bare Ru(0001), reaction Ru(C6H6)(chd) → C12H13Ru* + H* (by C-H scission; Ru(C6H6)(chd) = (benzene)(1,3-cyclohexadiene)ruthenium), 1.01 nm² cell
functional: r2SCAN+rVV10
remark: crowded by its periodic images
q<sub>B</sub>(reacting Ru, TS) from Bader charge analysis: 0.10 e
q<sub>B</sub>(reacting C, TS) from Bader charge analysis: -0.29 e
q<sub>B</sub>(reacting H, TS) from Bader charge analysis: -0.05 e